Computed values

With GGA-PBEsol, we obtain for the (001) surface of MnRhP (Pnma) (3.5 Å film) a net magnetic moment of 1.3 μB/atom.